DFT results

STeW, isolated sheet | PBE | lowest optical phonon at the zone centre (negative if imaginary): 149.2 cm⁻¹
Bi2SeTe2, isolated sheet | PBE | lowest optical phonon at the zone centre (negative if imaginary): 34.31 cm⁻¹